Within r2SCAN+rVV10, Hf(NEtMe)4 adsorbed on Ru(0001), with a full layer of H in fcc hollows (coverage 0.63 per nm², reacted: HfC12H33N4 (with H from the surface, unbound)) (remark: not checked against measurements; other products may be lower) is found to have an adsorption energy with surface reaction, referenced to the gas-phase molecule (exothermic negative) of -1.58 eV.
Within rev-vdW-DF2//r2SCAN+rVV10, the reaction [C4H4N]* + Hf(NMe2)4 → NMe2* + [C4H4N]Hf(NMe2)3 (Hf(NMe2)4 = tetrakis(dimethylamido)hafnium) at a full inhibitor layer of pyrrole (bound by pyrrole + OH* → C4H4N* + H2O; 3.3 per nm²), less one molecule per cell, on amorphous HfO2 surface bearing 6.7 OH groups per nm² (1.19 nm² cell) (remark: not checked against measurements; one patch of a glass that a learned potential made) is found to have an energy of the adsorbed products relative to the separated reactants of -0.51 eV and an E(separated products) − E(separated reactants) of -0.04 eV.
W at the Σ3 (111)[1-10] symmetric tilt grain boundary in bcc Mo (one solute atom per 0.69 nm²) was studied in DFT-r2SCAN (remark: not checked against measurements), where its solute segregation energy at the fracture surface, lowest-energy site of both surfaces, relative to a substitutional site in bulk Mo (negative means attraction to the surface) equals 0.03 eV.
The etch step (*Si)2(*SiH)SiH + F(g) → (*Si)2(*SiH)Si• + HF(g) (F• taking H) on dimer-reconstructed Si(100)-(2×1) surface with each dimer atom capped by one H (1.18 nm² cell) was studied in rev-vdW-DF2//r2SCAN+rVV10 (remark: r2SCAN+rVV10 missed its lab check on barriers; no saddle was found; semilocal DFT tends to lower or remove radicals' barriers), where its overall energy barrier, desorption included (largest energy rise from any state to any later state) equals 0.15 eV.
A Zn atom (bonded to 4 O; 2.58 Å from the defect) at interstitial H (charge +1; as a hydroxyl; nearest metals Ga at 2.3 Å, Zn at 2.6 Å, In at 2.6 Å, Zn at 3.1 Å and Zn at 3.4 Å) in amorphous InGaZnO4 of low density (5.24 g/cm³) was studied in LAK on r2SCAN geometries (remark: such values missed their lab check; a learned potential made the glass), where its ⁶⁷Zn quadrupole coupling constant (C_Q) equals 32.1 MHz.
A freestanding nanowire (growth direction [100], diameter 1.21 nm) of NiSi2 (nickel disilicide) (space group #225) (48 atoms per repeat, as Ni16Si32) was studied in RPBE on rescaled r2SCAN geometries (remark: this method missed its lab check on elements' work functions), where its Φ equals 4.64 eV.
loss of one H atom from adsorbed CH3CNCH2 to the surface, forming CH2CNCH2* and H*, on Al-terminated CuAl2(001) (θ phase) was studied in rev-vdW-DF2 (remark: this method missed its lab check), where its forward barrier Ea,fwd, referenced to the adsorbed reactant equals 1.15 eV.
TiI4 adsorbate on the (101) surface of α-cristobalite SiO2 with a single silanol coverage of 4.9 per nm² (coverage 0.61 per nm², intact) was studied in rev-vdW-DF2//r2SCAN+rVV10 (remark: the same calculation in r2SCAN+rVV10 missed its lab check), where its adsorption energy E_ads (negative = exothermic) equals -0.57 eV.